Calculated properties

DFT (r2SCAN) gives a Zn atom (bonded to 4 O; 3.70 Å from the defect) at interstitial H (charge +1; as a hydroxyl; nearest metals Zn at 2.4 Å, Ga at 2.6 Å, Ga at 2.6 Å, In at 3.1 Å and Zn at 3.2 Å) in low-density a-InGaZnO4 model with ρ = 5.53 g·cm⁻³ (remark: not checked against measurements; a learned potential made the glass; without the cell's charged background, about 0.2 eV higher per unit of positive charge; with the core hole its sign may differ) an initial-state chemical shift of the Zn 1s binding energy from its mean in the defect-free film of 0.07 eV and an initial-state zinc 1s core-electron binding energy minus that of the same atom without the defect of 0.06 eV.
DFT (r2SCAN) gives a Zn atom (bonded to 4 O; 2.87 Å from the defect) at an O vacancy (charge +2; the missing O was bonded to 4 Zn; nearest metals Zn at 2.1 Å, Zn at 2.4 Å, Zn at 2.5 Å, Zn at 2.9 Å and Ga at 3.0 Å) in amorphous Ga-Zn oxide (Ga:Zn = 1:2) (remark: not checked against measurements; a learned potential made the glass; includes a lasting rearrangement of the glass; without the cell's charged background, about 0.2 eV higher per unit of positive charge; with the core hole its sign may differ) an initial-state chemical shift of the Zn 1s binding energy from its mean in the defect-free film of 0.03 eV and an initial-state zinc 1s core-electron binding energy minus that of the same atom without the defect of 0.30 eV.